Simulation summary

PbSn4Se5 (space group R-3m) by r2SCAN → volumetric mass density 6.458 g/cm^3, mean distance to the closest neighbouring atom 3.017 Å, lattice parameter a 4.277 Å, unit-cell parameter c 52.43 Å, mean distance between the selenium site and the 6 closest atoms 3.025 Å
W2MoPt (space group P4/mmm) by r2SCAN → volumetric mass density 17.56 g/cm^3, mean distance to the closest neighbouring atom 2.798 Å, lattice parameter a 3.977 Å, unit-cell parameter c 3.938 Å, mean distance between the molybdenum site and the 12 closest atoms 2.803 Å
trigonal NaKAsH (space group No. 156) by r2SCAN → volumetric mass density 2.325 g/cm^3, mean distance to the closest neighbouring atom 2.260 Å, lattice parameter a 5.083 Å, unit-cell parameter c 4.406 Å, mean distance between the potassium site and the 3 closest atoms 3.015 Å
cubic antiperovskite SnSr3O, -0.8% uniaxial strain along [001] by r2SCAN → volumetric mass density 4.865 g/cm^3, mean distance to the closest neighbouring atom 2.778 Å, min. O–1NN distance 2.553 Å, distance from oxygen to the furthest atom in its first coordination sphere 2.578 Å, mean strain normal to the load axis 0.173 %; vs observed: unstrained SnSr3O (perovskite type, Pm-3m): density 4.78 g/cm³
Zr2TaNb5O12 (space group P1) by r2SCAN → volumetric mass density 6.028 g/cm^3, mean distance to the closest neighbouring atom 2.050 Å, lattice parameter a 6.763 Å, unit-cell edge length b 6.769 Å, unit-cell parameter c 6.778 Å, avg. distance from Nb to its 5 NNs 2.142 Å
rhombohedral Y4SrBa2O9 (space group No. 146) by r2SCAN → volumetric mass density 5.331 g/cm^3, mean distance to the closest neighbouring atom 2.297 Å, lattice parameter a 6.043 Å, unit-cell parameter c 25.47 Å, avg. distance from Sr to its 3 NNs 2.505 Å, avg. distance from Ba to its 3 NNs 2.648 Å
trigonal Zr2C (space group No. 162) by r2SCAN → volumetric mass density 6.324 g/cm^3, mean distance to the closest neighbouring atom 2.322 Å, lattice parameter a 5.738 Å, unit-cell parameter c 5.371 Å, mean distance between the zirconium site and the 3 closest atoms 2.330 Å
rhombohedral BiGa2As (space group No. 160) by r2SCAN → volumetric mass density 6.446 g/cm^3, mean distance to the closest neighbouring atom 2.535 Å, lattice parameter a 4.250 Å, unit-cell parameter c 20.92 Å, mean distance between the bismuth site and the 4 closest atoms 2.685 Å
tetragonal W2CaBaO8 (space group No. 119) by HSE06 → volumetric mass density 5.342 g/cm^3, mean distance to the closest neighbouring atom 1.905 Å, lattice parameter a 7.767 Å, unit-cell parameter c 6.937 Å, mean distance between the calcium site and the 8 closest atoms 2.628 Å
monoclinic KCsAs2O4 (space group No. 5) by r2SCAN → volumetric mass density 3.942 g/cm^3, mean distance to the closest neighbouring atom 2.046 Å, lattice parameter a 7.434 Å, unit-cell parameter c 5.250 Å, β angle of the conventional unit cell 120.1 °, mean distance between the arsenic site and the 4 closest atoms 1.933 Å
tetragonal Ni2RhSc3 (space group No. 123) by r2SCAN → volumetric mass density 6.177 g/cm^3, mean distance to the closest neighbouring atom 2.737 Å, mean distance between the rhodium site and the 14 closest atoms 2.948 Å
rhombohedral SnCu3Ca2 (space group No. 166) by r2SCAN → volumetric mass density 5.609 g/cm^3, mean distance to the closest neighbouring atom 2.878 Å, lattice parameter a 5.491 Å, unit-cell parameter c 13.25 Å, mean distance between the copper site and the 12 closest atoms 2.967 Å